{"compound": "ZnCu2SiS2Se2", "space_group": "C2, No. 5", "method": "DFT-PBEsol", "hole effective mass (harmonic mean over directions) [mₑ]": 0.351, "arithmetic mean of the Voigt and Reuss shear moduli [GPa]": 33.54, "VRH Young's modulus [GPa]": 88.60, "isotropic Poisson ratio (VRH)": 0.321, "longitudinal acoustic velocity (polycrystalline average) [km/s]": 5.135}
{"compound": "TlPd5As", "space_group": "P4/mmm", "method": "DFT (LDA)", "computed bandgap [eV]": 0.0}
{"compound": "Y5Si", "space_group": "C2/m", "method": "DFT (r2SCAN)", "remark": "without LO-TO splitting", "highest-frequency Γ mode without LO–TO splitting [1/cm]": 325}
{"compound": "HfNb2TaC4", "space_group": "Pmmm", "system": "on the lattice of TiNb2TaC4", "method": "DFT-PBEsol", "intrinsic resistivity at 300 K [μΩ·cm]": 16}
{"compound": "monocalcium aluminate", "space_group": "Fd-3m, No. 227", "method": "hybrid DFT (HSE06)", "computed minimum vertical band gap [eV]": 6.294, "hole effective mass (harmonic mean over directions) [mₑ]": 2.658}
{"compound": "Sn2TiMg5", "space_group": "C222, No. 21", "method": "DFT (LDA)", "E_f [eV atom⁻¹]": -0.1}
{"compound": "ZrSHCl", "space_group": "R3m, No. 160", "system": "+1.2% uniaxial deformation along [1-100]", "method": "DFT (LDA)", "computed minimum vertical band gap [eV]": 2.094}
{"compound": "SnTiO4", "space_group": "I-4m2, No. 119", "system": "1/1 SL", "method": "PBEsol+U", "computed bandgap [eV]": 2.7}
{"compound": "NiPtCo2Ru2", "space_group": "P4/mmm, No. 123", "method": "r²SCAN+SOC", "magnetic moment per atom [μ_B/atom]": 1.0}
{"compound": "NbBiSn2O6", "space_group": "R3, No. 146", "method": "rVV10", "stiffness matrix element C33 [GPa]": 24.72, "stiffness matrix element C44 [GPa]": 12.62, "isotropic Poisson ratio (VRH)": 0.285}
{"compound": "ScSbO4", "space_group": "Cmmm", "method": "DFT-PBEsol", "static refractive index n(0) averaged over directions": 2.134}
{"compound": "SnV6Ge", "space_group": "Pm-3, No. 200", "method": "TM", "E_f [eV atom⁻¹]": -0.3}
{"compound": "PtV2", "space_group": "Fmmm, No. 69", "system": "in the V2Ni lattice", "method": "HISS", "average DOS within approximately ±0.2 eV of the Fermi level [states/eV per atom]": 0.631, "mean Fermi velocity ⟨v_F⟩ [10⁵ m/s]": 5.216}
{"compound": "Ga2Pt2Rh", "space_group": "P-3m1, No. 164", "method": "DFT-PBEsol", "E_f [eV atom⁻¹]": -0.5}
{"compound": "zirconium germanate", "space_group": "I-4m2, No. 119", "method": "AK13", "mean electronic dielectric constant ε_∞": 3.974, "static refractive index n(0) averaged over directions": 1.994, "extraordinary minus ordinary refractive index": 0.024}
{"compound": "Ga4SiGeTe2", "space_group": "I-4, No. 82", "method": "DFT (r2SCAN)", "E_f [eV atom⁻¹]": -0.2}